DFT results

Compound & Space group & Case & Method & Remark & Conduction band minimum below the vacuum level [eV] \\
\hline
Pb7S2Se2Te3 & P-1, no. 2 & (110) surface, 8.5 Å slab & HISS+SOC & - & 4.12 \\
PbSnPo2 & R-3m & (11-20) surface, 4.6 Å film & DFT-PBEsol & - & 3.80 \\
In2AlAs3 & C2 & (100) surface, 12.6 Å film & SOGGA & - & 4.08 \\
SrThCl6 & R-3 & (10-10) surface, 9.8 Å film & SOGGA & - & 4.02 \\
Mo2HfO8 & P-3m1, no. 164 & two-dimensional structure, 1-layer-thick film & rev-vdW-DF2 & - & 5.62 \\
VPtSe4 & - & P substituting for Se (site 3 of 4) in a sheet, 6.25% P & DFT-r2SCAN & doubtful & 4.81 \\
fergusonite NbLaO4 & C2/c, no. 15 & (110) surface, 4.9 Å slab & DFT-r2SCAN & - & 2.34 \\
B4CO4 & I-4, no. 82 & (110) surface, 16.1 Å slab & DFT-HSE06 & - & 2.22 \\
Ba2CdZnO2S2 & P3m1 & (11-20) surface, 4.1 Å film & HISS & - & 1.44 \\
Cd2ZnS2Te & P3m1 & (11-20) surface, 10.4 Å film & DFT-r2SCAN & - & 3.99 \\
BaPbHgO2Br2 & Cm & (010) surface, 6.2 Å film & DFT-PBEsol & - & 2.67 \\
RhPoBr & - & neutral Po vacancy defect (Vac(Po)) in a sheet, 36-atom supercell & DFT (LDA) & doubtful & 4.27 \\
ordered In0.5Ga0.5Te & - & substitutional Pb impurity at the In site (Pb(In)) in a sheet, 1 out of 9 & DFT-HSE06 & doubtful & 4.17 \\
MnK2H6 & Fm-3m, no. 225 & (110) surface, 8.6 Å slab & DFT (LDA) & - & 3.74 \\
Cs4RhO4 & C2/m & (010) surface, 9.9 Å film & r2SCAN+D3(BJ)-ATM & - & 2.86 \\
IrSbTe & P213, no. 198 & (001) surface, 12.8 Å slab & SCAN & - & 4.56 \\
Ge3Si2C & I-4m2, no. 119 & (100) surface, H-terminated 5.5 Å slab & DFT (LDA) & - & 3.81 \\
CaPb2Br6 & C2/m & sheet, 1 layer & rVV10 & - & 4.06 \\
MoZnF6 & - & two-dimensional structure & r2SCAN+rVV10 & - & 6.00 \\
Sb2OS2 & Cmc21, no. 36 & (110) surface, 3.7 Å slab & vdW-DF-cx & - & 4.08 \\
MgCdS2 & Cm & (010) surface, 8.1 Å film & TASK & - & 2.52 \\
ScY2N3 & Immm, no. 71 & (010) surface, 7.1 Å slab & r2SCAN+SOC & - & 2.68 \\
AlCdSbS & R3m, no. 160 & (11-20) surface, 8.5 Å slab & DFT-r2SCAN & - & 3.75 \\
Ca4InSb & P4/mmm & (101) surface, 4.3 Å film & DFT-r2SCAN & - & 2.08 \\